DFT results

Crystal & Space group & Case & Theory & Remark & Substitution energy [eV] \\
\hline
TlSbP$_2$S$_6$ & P2$_1$ & Cd$_{\mathrm{Tl}}$, site fraction 1/4 & r²SCAN+rVV10 & doubtful: it includes the strain energy of another functional's geometry & 1.25 \\
Cs$_4$RhO$_4$ & I4/m & N$_{\mathrm{O}}$, site fraction 1/16 & DFT-r2SCAN & not the ground state & 4.02 \\
ferroelectric LiNbO$_3$ & - & H$_{\mathrm{Li}}$, site fraction 1/14 & DFT-HSE06 & doubtful: it includes the strain energy of another functional's geometry & 2.33 \\
wurtzite GaN & - & Be$_{\mathrm{Ga}}$, site fraction 1/18 & MACE-MPA-0 (machine-learned potential) & - & -0.33 \\
In$_2$GaAl$_3$Sb$_6$ & Pmm2 & Ge$_{\mathrm{Al}}$ (site 1 of 2), site fraction 1/6 & SevenNet-0 (machine-learned potential) & - & 0.64 \\
Zr$_5$Si$_3$N & P6$_3$/mcm & Sb$_{\mathrm{Si}}$, site fraction 1/12 & DFT-HSE06 & - & 0.37 \\
face-centered cubic Pd & - & Pt$_{\mathrm{Pd}}$, site fraction 1/27 & DFT-r2SCAN & - & -0.12 \\
Ga6P5Sb & Cm & Pb substituting for Ga (site 1 of 4), 1 in 18 & r²SCAN+rVV10 & - & 1.74 \\